First-principles data

PBEsol gives a Sn dopant on a Mg site in B3 magnesium selenide (site fraction 1/27) (remark: doubtful) a theoretical maximum bandgap in the neighbourhood of the Fermi energy of 1.143 eV. Measurements on undoped MgSe (zinc blende, F-43m) find a band gap of 4.05 eV (300 K).

r²SCAN predicts that Sc4Ru2PdGa (R-3m) has an atomic volume of 17.1 Å^3/atom.

DD-RSH-CAM gives N substituting for P (next to 4 Ga) in Ga5AlP4Sb2 (Pmm2) (1 in 8) (remark: doubtful) a theoretical energy gap between occupied and unoccupied states of 0.124 eV.

HSE06 predicts that RhCo (P4/mmm) has a near-Fermi-level density of states (DOS, window half-width ≈ 0.2 eV) of 0.511 states/eV per atom, a spin polarization P close to the Fermi level of -49.36 % and a max. atomic spin moment ms of 2.321 μB.

WC gives MnNi2Zn (I4/mmm) (remark: doubtful: it includes the strain energy of another functional's geometry) an enthalpy of formation of -0.18 eV per atom.

HSEsol gives the neutral Ru vacancy in LaRu2GeP (I4mm) (25-atom supercell) a near-Fermi-level density of states (DOS, window half-width ≈ 0.4 eV) of 0.358 states/eV per atom.

BEEF-vdW predicts that a (100) slab of Sr2Ti2Bi2OF2 (I4/mmm) (6.1-Å-thick slab) (remark: doubtful: it includes the strain energy of another functional's geometry) has a specific surface energy of 0.83 J/m^2.

r2SCAN+rVV10 gives the neutral Cd vacancy (site 1 of 5) in Cd5Zn2Se3Te4 (R3m) (vs. pure elements, 42 atoms/cell) (remark: doubtful: it includes the strain energy of another functional's geometry) a formation energy E_f of 3.72 eV.

WC gives a (010) slab of TaW3 (Immm) (9.0-Å-thick slab) (remark: doubtful: it includes the strain energy of another functional's geometry) a specific surface energy of 3.35 J/m^2.

r²SCAN predicts that a Cd dopant on a Zn site in BeZnSi2P4 (I-4) (site fraction 1/5) has a ΔE_sub of 0.84 eV.

BEEF-vdW gives a (110) slab of V3Ag2 (I4/mmm) (8.5-Å-thick slab) a vacuum work function of 4.52 eV.

r²SCAN predicts that a (311) slab of palladium (5.8-Å-thick slab) has a mean nearest-neighbour distance of 2.681 angstrom, an extent of the slab's atomic coordinates along the surface normal of 4.532 angstrom and a closest atom–atom distance of 2.679 angstrom.

vdW-DF-cx predicts that the neutral Nb vacancy (site 3 of 4) in Nb7Mo (P4/mmm) (32-atom supercell) has a near-Fermi-level density of states (DOS, window half-width ≈ 0.4 eV) of 1.210 states/eV per atom.

Stillinger-Weber (force field) gives HgZnSTe (Cm) a ΘD (elastic) of 198.7 K.

SevenNet-l3i5 (machine-learned potential) predicts that a Pt dopant on a Pd site in Mg2PdO4 (Cmmm) (site fraction 1/4) has a ΔE_sub of -0.63 eV.

r2SCAN+SOC gives Sc2Hf3N4 (P-3m1) a near-Fermi-level density of states (DOS, window half-width ≈ 0.4 eV) of 0.292 states/eV per atom.

r²SCAN gives Rb2KTa3O9 (P3m1) (remark: doubtful) a hole effective mass (harmonic mean over directions) of 1.479 m0.

r²SCAN gives AgAu3Al2 (Amm2) a near-Fermi-level density of states (DOS, window half-width ≈ 0.4 eV) of 0.218 states/eV per atom.

HSE06 predicts that Rb2AgPS4 (P-1) has an atomic volume of 28.5 Å^3/atom.

rVV10 gives titanium(IV) selenide (R-3m) a near-Fermi-level density of states (DOS, window half-width ≈ 0.2 eV) of 0.307 states/eV per atom and an average band velocity magnitude at EF of 3.544 10⁵ m/s.

HSE12s predicts that the (11-20) surface of RbNbCl6 (R-3m) (14.4 Å film) has an E_vac − E_CBM of 5.15 eV.

LDA predicts that a Cs dopant on a Ba site (site 1 of 3) in hexagonal perovskite Ba5Ta4O15 (site fraction 1/5) (remark: doubtful) has a net spin magnetic moment per cell of 0.477 μB and a max. atomic spin moment ms of 0.050 μB.

HSE06 predicts that CaH2F4 (Fddd) has an a-axis lattice constant of 5.579 angstrom, a unit-cell edge length b of 10.12 angstrom and a lattice constant c of 10.73 angstrom.

PBEsol predicts that a (110) slab of BaLa3 (P4/mmm) (7.9-Å-thick slab) has a near-Fermi-level density of states (DOS, window half-width ≈ 0.2 eV) of 1.751 states/eV per atom.